[AM05] fluorite-type CoSi₂ (remark: without LO-TO splitting): maximum zone-center phonon frequency (no LO-TO splitting) = 356 cm⁻¹
[GFN1-xTB (tight binding)] L12 Ni₃Si (remark: without LO-TO splitting): maximum zone-center phonon frequency (no LO-TO splitting) = 159 cm⁻¹